DFT results

compound, system, method, remark, result
"Mo(110), with half a layer of O in threefold hollows (2×1)", "surface Mo atom (bonded to O and 10 Mo, and to N of the adsorbate; 1.1 Å below the adsorbate-free surface's top heavy atom; one of 2 alike) beside intact adsorbed N2H4, coverage 0.89 per nm²", RPBE ΔSCF on r²SCAN+rVV10 geometries, -, molybdenum 3d5/2 electron binding energy below the Fermi level after calibration against a single experimental peak 227.99 eV; Mo 3d5/2 BE shift from the substrate signal 0.10 eV
Co(0001) (clean surface), "Mo atom (in ClMoO2; bonded to 2 O and Cl, and to 2 Co of the surface) of reacted MoO2Cl2 (split into ClMoO2 (on Co) and Cl (on Co)), surface concentration Γ = 1.19 nm⁻²", PBEsol ΔSCF on r²SCAN+rVV10 geometries, "its lab check passed, but had no case like this; its calibration, in a metal, may not carry over; other products may be lower; less sure for a transition metal in a compound", molybdenum 3d5/2 electron binding energy below the Fermi level after calibration against a single experimental peak 229.10 eV
"(100) surface of Si0.5Ge0.5 with each dimer capped by OH at silicon and H at germanium, the groups alternating sides along the row", "Mo atom (bonded to 2 O and 2 Cl, and to O of the surface) of intact adsorbed MoO2Cl2, surface concentration Γ = 0.82 nm⁻²", r²SCAN ΔSCF on r²SCAN+rVV10 geometries, "its lab check passed, but had no case like this; one random arrangement of the alloy; its calibration, in a metal, may not carry over; at best metastable, as a reacted form is lower; less sure, as electrons probably drifted into a level that the hole pulls down; functionals disagree widely; less sure for a transition metal in a compound", BE(Mo 3d5/2) relative to E_vac of the surface prior to adsorption (single-line experimental calibration) 236.21 eV
gaseous bis(benzene)molybdenum (Mo(C6H6)2), "Mo atom (bonded to 12 C), free gas-phase molecule", RPBE ΔSCF on r²SCAN+rVV10 geometries, "its lab check passed, but lacked some of these elements; its calibration, in a metal, may not carry over; less sure for a transition metal in a compound", "Mo 3d5/2 core ionization energy (vacuum-level reference, calibrated using one measured peak) 232.45 eV"